First-principles data

We ran MACE-MPA-0 (machine-learned potential) on SmFe₂C₂ (I4/mmm) (+3% biaxial strain in the (100) plane) and found that its E(ε) − E(0) is 20.71 meV/atom and its direction-averaged in-plane stress σip (positive for tension) is 8.943 GPa.